Calculations on copper silver chloride (Cu₃AgCl₄) (space group I4̄2m) (ε_biax = +0.8% in the (001) plane) with r²SCAN (remark: without LO-TO splitting) yield a highest optical phonon frequency at Γ of 243 cm⁻¹.
With BEEF-vdW, we obtain for the Ti-Cu compound TiCu₃ (space group Pm3̄m) (remark: without LO-TO splitting) a highest optical phonon frequency at Γ of 221 cm⁻¹.
Calculations on ZnGaAlS₂O₂ (space group C2) (ε_biax = -1% in the (001) plane) with r²SCAN (remark: without LO-TO splitting) yield a highest optical phonon frequency at Γ of 716 cm⁻¹.
Calculations on PbTiTeO6 (space group P312) with r²SCAN (remark: without LO-TO splitting) yield a highest optical phonon frequency at Γ of 687 cm⁻¹.
Calculations on L12 Au₃Cu (ε_biax = -1% in the (110) plane) with PET-MAD-S 1.6 (machine-learned potential) (remark: without LO-TO splitting) yield a highest optical phonon frequency at Γ of 158 cm⁻¹.
With PET-MAD-S 1.6 (machine-learned potential), we obtain for PtS (space group P42/mmc) (-4.5% biaxial strain in the (100) plane) (remark: without LO-TO splitting) a highest optical phonon frequency at Γ of 538 cm⁻¹.
With PBE0, we obtain for FePTe (space group P2₁/c) (remark: without LO-TO splitting) a highest optical phonon frequency at Γ of 445 cm⁻¹.
Calculations on Ti₃S₃Se₂Te (space group R3) with r2SCAN+D3(BJ) (remark: without LO-TO splitting) yield a highest optical phonon frequency at Γ of 362 cm⁻¹.
With PET-OMAD-S (machine-learned potential), we obtain for antiperovskite Ca₃SnO (space group Pm3̄m) (remark: without LO-TO splitting) a highest optical phonon frequency at Γ of 289 cm⁻¹.
With PBEsol, we obtain for potassium samarium selenide (KSmSe₂) (space group R3̄m) (remark: without LO-TO splitting) a highest optical phonon frequency at Γ of 160 cm⁻¹.
With PET-OMAD-S (machine-learned potential), we obtain for Sn₄SSe₂Te (space group C2/m) (remark: without LO-TO splitting) a highest optical phonon frequency at Γ of 167 cm⁻¹.
With PBEsol, we obtain for the Y-Zn-Pd compound Y₂ZnPd₃ (space group R3̄m) (remark: without LO-TO splitting) a highest optical phonon frequency at Γ of 264 cm⁻¹.
With r2SCAN+rVV10, we obtain for AlBN₂ (space group Pm) (remark: without LO-TO splitting) a highest optical phonon frequency at Γ of 1420 cm⁻¹.
Calculations on indium aluminum telluride (InAlTe₂) (space group Pnma) with PBEsol (remark: without LO-TO splitting) yield a highest optical phonon frequency at Γ of 345 cm⁻¹.
With PET-OMat-S (machine-learned potential), we obtain for the La-Pd-Al compound LaPd₄Al₃ (space group R3̄m) (remark: without LO-TO splitting) a highest optical phonon frequency at Γ of 314 cm⁻¹.
Calculations on the Au-Co compound Au₄Co₃ (space group I4/mmm) with PBEsol (remark: without LO-TO splitting) yield a highest optical phonon frequency at Γ of 252 cm⁻¹.
Calculations on Ta3Au2 (space group I4/mmm) with SevenNet-l3i5 (machine-learned potential) (remark: without LO-TO splitting) yield a highest optical phonon frequency at Γ of 153 cm⁻¹.
Calculations on Sr₂H₃Br (space group P3̄m1) with r²SCAN (remark: without LO-TO splitting) yield a highest optical phonon frequency at Γ of 1015 cm⁻¹.
With LC-ωPBE, we obtain for CaMnSi₂O₆ (space group R3̄) (remark: without LO-TO splitting) a highest optical phonon frequency at Γ of 1112 cm⁻¹.
Calculations on chalcopyrite silver aluminium telluride (ε_biax = -0.8% in the (110) plane) with r²SCAN (remark: without LO-TO splitting) yield a highest optical phonon frequency at Γ of 316 cm⁻¹.
With r2SCAN+rVV10, we obtain for CrSeTe (space group P3m1) (remark: without LO-TO splitting) a highest optical phonon frequency at Γ of 257 cm⁻¹.
Calculations on hafnium ruthenium boride (HfRu₃B) (space group Pm3̄m) with HSE06 (remark: without LO-TO splitting) yield a highest optical phonon frequency at Γ of 656 cm⁻¹.
With PBEsol, we obtain for tantalum niobium cobalt silicide (TaNbCo₂Si₂) (space group P4̄m2) (ε_biax = +1.5% in the (001) plane) (remark: without LO-TO splitting) a highest optical phonon frequency at Γ of 386 cm⁻¹.
Calculations on CaCuAsN (space group P4/nmm) with PET-OMat-S (machine-learned potential) (remark: without LO-TO splitting) yield a highest optical phonon frequency at Γ of 756 cm⁻¹.